Calculated properties

Calculations on WNiPbSrO6 (F-43m, no. 216) with r²SCAN (remark: doubtful) yield a mean electron effective mass of 0.84 m_e.

Calculations on Na2LiS3 (Amm2) with PBE yield a mean electron effective mass of 0.32 m_e.

With r²SCAN, we obtain for VTaAlScO8 (I-4, no. 82) a mean electron effective mass of 1.56 m_e.

Calculations on a two-dimensional (2D) nanosheet of MoWS3Se (Pm, no. 6) (2 layers) with PBE+D3(BJ) (remark: doubtful) yield a mean electron effective mass of 0.51 m_e.

Calculations on In2Sc3N5 (I4/mmm, no. 139) with PBE (remark: doubtful: the gap is so narrow that the bands may be inverted) yield a mean electron effective mass of 0.25 m_e.

With PBE, we obtain for Y3BiO4SeS (Amm2) a mean electron effective mass of 0.97 m_e.

Calculations on LiNa3H4 (Pm-3m, no. 221) with PBEsol+D3(BJ) yield a mean electron effective mass of 0.64 m_e.

With PBEsol+D3, we obtain for a sheet of BaSnF4 (P4/nmm) (2 layers) a mean electron effective mass of 0.43 m_e.

Calculations on Pb2ZrTiO6 (lead zirconate titanate 50/50) (Imm2, no. 44) with mBJ yield a mean electron effective mass of 1.17 m_e.

Calculations on CdInGaSe4 (P222) with LDA yield a mean electron effective mass of 0.11 m_e.

Calculations on SnGe2SeTe2 (Cm, no. 8) with PBE (remark: doubtful: the gap is so narrow that the bands may be inverted) yield a mean electron effective mass of 0.16 m_e.

Calculations on a two-dimensional (2D) nanosheet of rhombohedral tungsten(IV) sulfide (2 layers) with PBE+D3(BJ) yield a mean electron effective mass of 0.65 m_e.

Calculations on GaAlLa2Se6 (R3, no. 146) with PBE yield a mean electron effective mass of 1.01 m_e.

Calculations on a two-dimensional (2D) nanosheet of Sn3GeO4 (I4mm, no. 107) (2 layers) with rev-vdW-DF2 yield a mean electron effective mass of 0.44 m_e.

With BLYP, we obtain for Pb4S2SeTe (R3m, no. 160) (remark: doubtful) a mean electron effective mass of 0.16 m_e.

Calculations on BaCs4Br6 (R-3c, no. 167) with PBE yield a mean electron effective mass of 0.37 m_e.

With LDA, we obtain for 3R-molybdenum(IV) selenide (R3m, no. 160) a mean electron effective mass of 0.64 m_e. As measured, MoSe2 (P63/mmc) has an electron mass of 0.8 m_e (monolayer).

With r2SCAN+D3(BJ), we obtain for HfZrS4 (C2/m) (remark: doubtful) a mean electron effective mass of 0.68 m_e.

With r²SCAN, we obtain for AlIn2PAs2 (Imm2, no. 44) a mean electron effective mass of 0.08 m_e.

With SCAN, we obtain for CdTeMoO6 (P-42_1m, no. 113) (remark: doubtful: the result may have an error that comes from the set-up or the analysis) a mean electron effective mass of 1.76 m_e.

With r2SCAN+D3(BJ), we obtain for a two-dimensional (2D) nanosheet of MoWS2Te2 (Cm, no. 8) (1 layer) a mean electron effective mass of 0.62 m_e.

Calculations on ZrSi2GeO8 (P2/m, no. 10) with LDA yield a mean electron effective mass of 0.73 m_e.

With PBEsol, we obtain for Pb2Li6NaKO8 (P1, no. 1) a mean electron effective mass of 0.42 m_e.

Calculations on ZnLi2SiGeO6 (P2, no. 3) with PBE yield a mean electron effective mass of 0.48 m_e.